When the Zr3S (130) surface in P42/n, tetragonal is calculated with r2SCAN+rVV10, the surface formation energy is 1.83 J/m^2. When the MnCo8 (301) surface in I4/mmm, tetragonal is calculated with DFT-r2SCAN, the surface formation energy is 2.38 J/m^2. When the Na4CoO3 (11-2) surface in Cc, monoclinic is calculated with r2SCAN+rVV10 (remark: may be polar), the surface formation energy is 0.68 J/m^2. We ran DFT-r2SCAN on the Th2Al3Si4 (111) surface in Cmce, orthorhombic and found that its surface formation energy is 1.05 J/m^2. When the (11-23) surface of Fe6Co in R-3m is calculated with DFT-r2SCAN, the surface formation energy is 2.74 J/m^2. We ran DFT-r2SCAN on the Pt2ZnIn2 (0001) surface in P-3m1, trigonal and found that its surface formation energy is 1.00 J/m^2. We ran DFT-r2SCAN on the Ag3In2 (10-11) surface in P-3m1, trigonal and found that its surface formation energy is 0.76 J/m^2. We ran DFT-r2SCAN on the Li3Sr2Sn5 (021) surface in Ibam, orthorhombic and found that its surface formation energy is 0.58 J/m^2. We ran r2SCAN+rVV10 on the GaAlO2 (0001) surface in R-3m, rhombohedral and found that its surface formation energy is 1.07 J/m^2. We ran r2SCAN+D4 on the ZrTaTe4 (0001) surface in P-3m1, trigonal and found that its surface formation energy is 0.15 J/m^2. When the Sc3InS (111) surface in Pnma, orthorhombic is calculated with r2SCAN+rVV10, the surface formation energy is 1.29 J/m^2. We ran DFT-r2SCAN on the (001) surface of CaMg3Zn12Te16 in I-4m2 and found that its surface formation energy is 0.39 J/m^2. When the Ge5SeS4 (31-2) surface in C2/m, monoclinic is calculated with r2SCAN+rVV10, the surface formation energy is 0.31 J/m^2. When the Pb15CrS48 (10-1) surface in Cm, monoclinic is calculated with r2SCAN+rVV10, the surface formation energy is 0.24 J/m^2. When the Ti5Ge2Si2 (100) surface in Cmce, orthorhombic is calculated with DFT-r2SCAN, the surface formation energy is 1.42 J/m^2. When the Bi2Mg4O9 (0001) surface in P-3c1, trigonal is calculated with DFT-r2SCAN, the surface formation energy is 1.27 J/m^2.